{"compound": "Sr2ZnPAs(100)", "space_group": "#36", "system": "4.2 Å film", "method": "HISS", "electron affinity [eV]": 2.17}
{"compound": "Sr2CdO3", "space_group": "#44", "method": "HSE06", "computed widest gap near the Fermi level [eV]": 2.871, "computed gap between filled and empty levels [eV]": 2.871}